Calculated properties

Task: estimate the PET-MAD-S 1.6 (machine-learned potential) result for hexagonal Ag-In compound Ag$_5$In (space group P$\bar{6}$m2, No. 187) (remark: without LO-TO splitting).
Answer: highest optical phonon frequency at Γ 161 cm-1

Task: estimate the HISS result for monoclinic Pd-Al compound Pd$_2$Al (space group C2/m, No. 12).
Answer: computed band-gap energy 0.00 eV

Q: What does revM06 give for tetragonal Hg$_3$ZnS$_4$ (mercury zinc sulfide) (space group I$\bar{4}$2m, No. 121)?
A: The computed lowest direct band-gap energy E$_{dir}$ is 2.355 eV.

Task: estimate the vdW-DF-cx result for Hg2Mg2STe2Se (space group Amm2).
Answer: formation enthalpy -0.65 eV/atom